Computed values

HSE06@PBE predicts that tetragonal hafnium oxide (HfO₂) (space group P4₂/nmc, tetragonal) (-3% biaxial strain in the (001) plane, other dimensions held) has a calculated Eg of 6.43 eV. Measurements on unstrained HfO2 (phase not stated) find a band gap of 5.68 eV (approximate value). PBE gives eta-Cu₂In a DOS near EF (about ±0.2 eV) of 0.194 states/eV per atom. PBEsol gives HfNbTi2Si4 (space group Pmmm) an E_f of -0.53 eV atom⁻¹. PBEsol predicts that tetragonal Li₂InSb (space group P4/mmm, tetragonal) (+0.8% biaxial strain in the (001) plane) (remark: doubtful: the k-mesh, or the interpolation on it, may be too coarse) has a strain-induced change in total energy of 0.390 meV/atom and a half-trace of the in-plane stress tensor (compression negative) of 0.627 GPa. GLLB-SC predicts that rock salt strontium selenide (space group Fm3̄m, cubic) has a calculated direct band gap of 4.985 eV. In the lab, SrSe (Fm-3m) shows a smallest direct gap of 4.47 eV (NaCl structure, 2 K, at X). optB88-vdW gives an isolated sheet of In₂SeS (+0.5% biaxial strain in its plane) (remark: doubtful) a conduction band minimum below the vacuum level of 4.72 eV. MACE-MPA-0 (machine-learned potential) predicts that CdSnO3 (space group C2/m) has a bulk modulus K of 95 GPa. Experiment gives CdSnO3 (phase not stated) a bulk modulus of 185 GPa. optB88-vdW gives rhombohedral TaHfC₂ (space group R3̄m, rhombohedral) a V/N of 11.8 Å^3/atom.